Computed values

copper beryllium gallium selenide CuBeGaSe3 (I-42d), temperature: 600, bands: hse06, carriers: electrons, doping: 19 by AMSET without the carriers' screening of phonons (r²SCAN's bands fitted to HSE06's, with spin-orbit coupling) → AMSET thermopower at n = 10¹⁹ cm⁻³ and T = 600 K -186 μV K⁻¹, AMSET power factor at 600 K and optimal electron doping 5.5 μW/(cm K²), n-type PF_max at 600 K (AMSET, best axis) 6.5 μW/(cm K²), n-type power factor anisotropy at 600 K (AMSET, best-axis peak over worst-axis value at the same doping) 1.9, peak dimensionless figure of merit for electron carriers at 600 K with an assumed phonon thermal conductivity κ_ph 0.28